Simulation summary

Formula  Symmetry  System  Functional  Remark  Result
La3YSn12  P4/mmm  -  DFT (r2SCAN)  -  average QTAIM charge of La 1.34 e; average QTAIM charge of Y 1.57 e; average QTAIM charge of Sn -0.47 e
Y3Mg3PdCuZn  No. 174  -  DFT (r2SCAN)  -  cell volume per atom 21.9 Å³ per atom
Zn2Ga2Al3  No. 12  -  DFT (r2SCAN)  -  CIE L* 95; a* (CIELAB colour) 0.00; CIELAB b* -1; CIE 1976 a,b chroma 1
K2Yb2BiP  No. 99  -  r2SCAN+rVV10  -  heat of formation -0.85 eV/atom
Sr3Zn2O4Cl2  I4/mmm  -  DFT (r2SCAN)  -  O quadrupolar coupling magnitude 4.23 MHz; highest O NQR frequency 1.19 MHz; Vzz(Cl) 1.85 ×10²¹ V/m²; asymmetry parameter of the electric field gradient at Cl 0.00; Cl quadrupolar coupling magnitude 3.65 MHz; highest Cl NQR frequency 1.82 MHz
MnRh3Zn4  No. 123  -  DFT (r2SCAN)  metallic, and in good metals electrons carry most of the heat  B/G 2.24; compressional wave velocity 5.14 km s⁻¹; shear sound velocity 2.72 km s⁻¹; Debye sound velocity vD 3.04 km s⁻¹; T_Debye 380 K; lower limit of lattice thermal conductivity 1.0 W/mK
Tl3BiSc2S6  C2/m  -  DFT (r2SCAN)  -  Sc–S nearest-neighbor distance 2.61 Å; Bi–S nearest-neighbor distance 2.79 Å; Tl–S nearest-neighbor distance 3.12 Å
CoGaSn2Te  No. 123  Sn-119 Moessbauer spectrometry  DFT (r2SCAN)  -  Sn IS vs. CaSnO3 or SnO2 2.71 mm/s; Sn Mössbauer ΔEQ 4.23 mm/s; Vzz(Sn) -51.0 ×10²¹ V/m²; asymmetry parameter of the electric field gradient at Sn 0.08
IrPdSb  No. 11  -  DFT (r2SCAN)  -  Fermi-level DOS projected onto Ir 5d orbitals (per eV per Ir atom) 0.20; Fermi-level DOS projected onto Pd 4d orbitals (per eV per Pd atom) 0.19; Fermi-level DOS projected onto Sb 5s orbitals (per eV per Sb atom) 0.036; Fermi-level DOS projected onto Sb 5p orbitals (per eV per Sb atom) 0.13
Ca2ZrIr4Ge3  No. 115  -  DFT (r2SCAN)  -  σ_abs/V for a small spherical nanoparticle in water at λ = 400–700 nm 13 μm²/μm³; σ_abs/V for a small spherical nanoparticle in water at λ = 700–1350 nm 5.4 μm²/μm³
ScGeNbO6  P42nm  -  DFT (r2SCAN)  -  niobium 4d occupation number per atom 2.5; band center ε_4d − E_VBM of occupied Nb states -4.05 eV; oxygen 2p occupation number per atom 4.9; band center ε_2p − E_VBM of occupied O states -2.74 eV
YAlGe  No. 63  -  DFT (r2SCAN)  -  ε2^inter(0.5 eV) 21; ε2^inter(0.75 eV) 22; ε2^inter(1 eV) 29; ε2^inter(1.25 eV) 24; ε2^inter(1.5 eV) 22; ε2^inter(2 eV) 22
Ba3Ge2Bi3  C2/m  -  r2SCAN+rVV10  -  resistivity × MFP, worst axis 36.0 ×10⁻¹⁶ Ω m²
TbSb  Fm-3m  -  r2SCAN+rVV10  -  bare conduction-electron plasma energy Ep 2.44 eV; lowest volume plasmon energy Ep 15.22 eV; solar-weighted absorptance of an optically thick sample 60 %; luminous transmittance T_lum for a 10 nm thin film 36 %; mean interband ε″ (800–2500 nm) 10
Sc3Cu4Ge4  No. 71  -  DFT (r2SCAN)  -  DOS at the Fermi level 0.20 per eV per atom
barium hexafluororhodate(IV)  No. 166  -  DFT (r2SCAN)  -  spontaneous magnetization 0.10 T